Ba5SrS4O2 (C2/m)
functional: HSE06
remark: doubtful: the cell and its end members may not have kept one structure
mixing enthalpy with respect to C2/m Ba5SrO6 and C2/m Ba5SrS6: 96.77 meV atom⁻¹

ScZn2Ge (scandium zinc germanide) (P4/mmm), Si atom occupying a Ge lattice site, on 1 of 8 sublattice sites
functional: MACE-MPA-0 (machine-learned potential)
ΔE_sub: 0.2 eV

RuCo8 (I4/mmm)
functional: r²SCAN
total magnetic moment per atom: 1.8 μB per atom

Hf3 Pt1 S4 Se4 (Cm), neutral Se monovacancy (site 3 of 4), 24-atom host supercell
functional: HSE06+D3(BJ)
calculated widest DOS gap near the Fermi level E_F: 0.243 eV
calculated energy gap between occupied and unoccupied states: 0.243 eV

LiYF4 (I41/a), La substituting for Y, 1 in 4
functional: PBEsol
calculated widest DOS gap near the Fermi level E_F: 6.993 eV
calculated energy gap between occupied and unoccupied states: 6.993 eV
lab value: undoped LiYF4 (scheelite, I41/a): band gap 10.3 eV (single crystal)

Hf2 S4 Se2 Zr1 (Cm)
functional: PET-OMat-S+D3(BJ) (machine-learned potential)
lowest optical-branch frequency at the BZ center (negative for an imaginary mode): 54.93 cm^-1

intermetallic IrPd5 (P-6m2)
functional: HSE06
N(E) within ~0.2 eV of E_F: 1.368 states/eV per atom

SrPd2Si2 (strontium palladium silicide), (100)-oriented slab, about 8 Å thick, with copper in place of the outermost palladium
functional: PBEsol
mean NN distance: 2.534 Å
thickness between the outermost atoms: 6.503 Å
substituent–host NN distance in the slab: 2.330 Å

ordered Cd0.2Zn0.8S0.2Se0.8 (I-4m2), neutral interstitial H, 30-atom supercell, referenced to the pure elements
functional: r2SCAN+D4
remark: doubtful: it includes the strain energy of another functional's geometry
defect formation enthalpy ΔH_f: 2.4 eV

In5Ga3Te2Se6 (Cm), sheet, 2 layers
functional: r2SCAN+D3(BJ)
cleaving energy: 0.3 J/m²

C4 Hf2 Si1 Zr1(11-20) surface (P3m1), d_slab = 7.0 Å
functional: HSE12s
electron affinity (EA): 2.4 eV

BaCuCrTe3 (P21/m), (010) surface, 10.5 Å film
functional: r2SCAN+rVV10
work function φ: 4.1 eV